DFT results

[HSE06 hybrid DFT] HfRh₂Ga in I4/mmm, No. 139, ruthenium substituting for rhodium, 1 in 16: density of states within about 0.4 eV of the Fermi level = 0.194 states/eV per atom
[DFT (PBEsol)] L12 TiCo₃, platinum substituting for cobalt, 1 in 24: substitution energy = -0.88 eV
[HSE06 hybrid DFT] CaCuSn in P4/nmm: calculated band gap = 0.00 eV
[HSE06 hybrid DFT] Ag2CdSiS4 in Pmn21, Bi substituting for Si, 1 in 4: substitution energy = 2.89 eV
[SOGGA] Sr₂Pt₅Ag₅ in Pmmm, No. 47, lithium substituting for silver (12-fold site), 1 in 10 (remark: doubtful: it includes the strain energy of another functional's geometry): substitution energy = -0.54 eV
[DFT (PBEsol)] La2CuSi in R3m, neutral O interstitial, 32-atom cell: density of states within about 0.4 eV of the Fermi level = 0.619 states/eV per atom
[EAM (force field)] TaW₆(100) in I4/mmm, No. 139, 6.3 Å film: surface energy = 2.91 J/m2
[r2SCAN+rVV10+SOC] Sc4Ru3Co in I4/mmm, neutral C interstitial, 32-atom cell (remark: doubtful): density of states within about 0.4 eV of the Fermi level = 0.630 states/eV per atom
[AM05] Pt₂B in P6₃/mmc, No. 194, magnesium substituting for platinum, 1 in 16 (remark: doubtful: it includes the strain energy of another functional's geometry): substitution energy = -1.05 eV
[HSE06 hybrid DFT] Ir₂CoAl(112̄0) in P3m1, No. 156, 4.1 Å film (remark: doubtful): work function = 4.43 eV
[optB86b-vdW] Ca₂Au₄SO₇ in C2, No. 5, far pair: calculated widest gap near the Fermi level = 1.329 eV, calculated gap between filled and empty levels = 1.329 eV
[DFT (PBEsol)] WCo₂Ni, slab cut parallel to the (100) plane, about 9 Å thick ({110} on the underlying tetragonal axes), with Ir for the outermost Co: density of states within about 0.2 eV of the Fermi level = 0.988 states/eV per atom
[r2SCAN meta-GGA] Sc₂Pd₅PtSi in Cm, No. 8: formation energy = -0.88 eV/atom
[r2SCAN meta-GGA] MnFeCo₂Ni₄ in P4mm, No. 99: density of states within about 0.4 eV of the Fermi level = 0.713 states/eV per atom, spin polarisation near the Fermi level = -54.53 %, largest spin moment on one atom = 3.564 μB
[TASK] RbSrSb(100) in P4/nmm, No. 129, 11.2 Å film: electron affinity = 0.38 eV
[r2SCAN meta-GGA] Au₂Sb(0001) in P6₃/mmc, No. 194, 17.1 Å film: work function = 4.67 eV
[r2SCAN meta-GGA] RhCu in P4/nmm, No. 129: lattice constant a = 2.689 Å, lattice constant c = 7.033 Å
[HSE06 hybrid DFT] Mn (manganese metal) in Cmcm, No. 63, (010)-oriented surface, 13.7 Å film: density of states within about 0.2 eV of the Fermi level = 0.718 states/eV per atom
[r2SCAN meta-GGA] NaLi3Ti4Ir4Sn4 in P-43m: onset of strong absorption (10 per μm) = 1.713 eV, reflectance at 589 nm = 56.41 %, refractive index at 589 nm = 6.075, extinction coefficient at 589 nm = 2.385, refractive index at 193 nm = 1.820, extinction coefficient at 193 nm = 2.121
[r2SCAN meta-GGA] CoPdZn2 in P4/mmm, (110) surface, 4.1 Å film: density of states within about 0.2 eV of the Fermi level = 0.424 states/eV per atom, spin polarisation near the Fermi level = -13.14 %, largest spin moment on one atom = 1.937 μB
[HSE06 hybrid DFT] TiRh₃(101̄0) in P6₃/mmc, No. 194, 9.4 Å film: density of states within about 0.2 eV of the Fermi level = 0.500 states/eV per atom
[r2SCAN meta-GGA] Ru₆Pt(100) in C2/m, No. 12, 13.3 Å film: density of states within about 0.2 eV of the Fermi level = 1.150 states/eV per atom
[DFT (PBEsol)] BaIrGa2 in R-3m, (11-20) surface, 6.4 Å film: surface energy = 1.08 J/m2
[OFR2] Zr4InSiC2 in P-6m2 (remark: doubtful: it includes the strain energy of another functional's geometry): formation energy = -0.85 eV/atom
[BEEF-vdW] YTi₂Co₂(100) in I4/mmm, No. 139, 4.1 Å film: density of states within about 0.2 eV of the Fermi level = 1.057 states/eV per atom
[r2SCAN meta-GGA] CaY₂Se₄ in P2/m, No. 10, tellurium substituting for selenium (5-fold site), 1 in 16: lattice constant a = 7.068 Å, lattice constant b = 4.158 Å, lattice constant c = 7.206 Å, mean distance from the doped site to its 5 nearest neighbours = 3.074 Å, change in volume per atom = 1.608 %
[r2SCAN+D3(BJ)] VSn₂TaTe₈ in P2/m, No. 10: calculated band gap = 0.00 eV
[r2SCAN meta-GGA] Sc2In3N5 in R3m, neutral In vacancy (site 1 of 3), 30-atom cell, from the pure elements: formation energy = 6.30 eV
[DFT (PBEsol)] TaCrGe, (10-10) film, about 12 Å thick (on the ordered crystal's own axes), with Zr for the outermost Ta: work function = 3.96 eV
[DFT (PBEsol)] TaAu₅, slab cut parallel to the (101̄0) plane, about 13 Å thick ({11-20} on the underlying hexagonal axes), with Pd for the outermost Au: work function = 4.71 eV
[HSE06 hybrid DFT] NbMo₂Se₂Te₄ in P3m1, No. 156, antimony substituting for tellurium (site 3 of 4), 1 in 16 (remark: doubtful: the cells may differ in a second way, such as a distortion that only some of them made, so their differences needn't come from the stated change): density of states within about 0.4 eV of the Fermi level = 0.408 states/eV per atom
[HISS] TiCu2Al in Fm-3m, (110) surface, 4.2 Å film (remark: doubtful: it includes the strain energy of another functional's geometry): surface energy = 1.90 J/m2